First-principles data

crystal  system  theory  remark  result
a-ZrO$_{2}$/a-Al$_{2}$O$_{3}$ stack  O atom (bonded to 3 Al at 1.77 to 2.04 Å and 1 Zr at 2.76 Å; 2.4 Å from the defect's centre; 1.6 Å into the amorphous Al2O3 from the interface) at an O vacancy (charge +2; 0.3 Å into the amorphous Al2O3 from the interface) in a stack  PBEsol ΔSCF on HSE06 geometries  atoms' shifts narrowly missed their lab check; one small model of the interface; includes a wider rearrangement of the stack; atoms move off their sites; the defect has rebonded away from its first site; includes this model's interface dipole; not converged with the cell's size  O 1s binding energy shift relative to the average inside the defect-free amorphous ZrO$_{2}$ 1.24 eV; O 1s initial-state shift with respect to the average binding energy in the interior of the amorphous ZrO$_{2}$ without the defect 0.35 eV
bare Mo(110) surface  C atom (in C12H11Mo; bonded to H, 2 C and Mo, and to Mo of the surface; C-C 1.43 to 1.45 Å, C-Mo 2.22 Å, C-surface Mo 2.35 Å) of reacted Mo(C6H6)2 (split into C12H11Mo (on Mo) and H (on Mo)), adsorbed at a surface density of 0.89 × 10¹⁴ per cm²  r2SCAN ΔSCF on r2SCAN+rVV10 geometries  its lab check passed, but had no case like this; other products may be lower  E$_{B}$(C 1s) (E$_{F}$ = 0, calibrated to one experimental line) 284.68 eV